| Formula | Case | Theory | Remark | Result |
|---|---|---|---|---|
| neutral As atom interacting with a neutral Sn atom in vacuum | positive sign corresponds to δ+ on Sn, lowest electronic state obtained | scalar-relativistic r²SCAN | - | dipole moment (0.3 Å apart) 0.38 D; dipole moment (0.35 Å apart) -1.39 D; dipole moment (0.4 Å apart) -1.02 D; dipole moment (0.45 Å apart) -1.88 D; dipole moment (0.5 Å apart) -1.40 D; dipole moment (0.6 Å apart) 0.93 D |
| clean NiAl(110) | C atom (bonded to 3 H and N; one of 2 alike) of intact adsorbed SiH3(NMe2), adsorbate coverage of 1.08 per nm² | PBEsol ΔSCF on r²SCAN+rVV10 geometries | not checked against measurements | core-level C 1s binding-energy shift (relative to C bonded to 3 H and N in gaseous SiH3(NMe2), after adding the adsorbate-free surface's work function) -0.86 eV |